Simulation summary

* bare TiN(100), Mo(CO)6 adsorbed on a full inhibitor layer of methanesulfonic acid (bound by MeSO3H → CH3SO3* + ½ H2; 5.6 per nm²), less one molecule per cell,, 1.78 nm² cell: r²SCAN+rVV10 shortest O–Ti distance between the molecule and the surface (O in the molecule, Ti in the surface) 3.55 Å, height of the precursor's Mo relative to the undisturbed layer's topmost non-H atom 2.2 Å, net Bader charge of the adsorbed molecule -0.02 e